Sn on Si's site next to a vacancy of O in α-quartz SiO2 (P3221) (charge -1, spin 1/2, about C1 symmetry, nucleus: O with 1 Si at 1.58 Å and 1 Sn at 2.02 Å, 2.02 Å from the atom with the most spin) was studied in DD-PBE0 on HSE06 geometries, where its isotropic ¹⁷O HFCC equals -28.1 MHz, its anisotropic part b of the ¹⁷O hyperfine interaction (A∥ = a_iso + 2b) equals -4.32 MHz, its quadrupolar coupling constant χ of oxygen-17 equals -4.46 MHz and its atomic spin population (Voronoi partitioning) equals 0.026 electrons.
A C–H defect pair (C_O–H_i) in monoclinic hafnium oxide (P21/c) (charge 0, spin 1/2, on the O site with 3 Hf at a mean 2.08 Å, about C1 symmetry, nucleus: O with 4 Hf at 2.16 to 2.28 Å, 2.88 Å from the atom with the most spin) was studied in DD-PBE0 on HSE06 geometries (remark: this charge is never the stable one), where its isotropic ¹⁷O HFCC equals -10.2 MHz, its anisotropic part b of the ¹⁷O hyperfine interaction (A∥ = a_iso + 2b) equals -3.40 MHz and its atomic spin population (Voronoi partitioning) equals 0.023 electrons.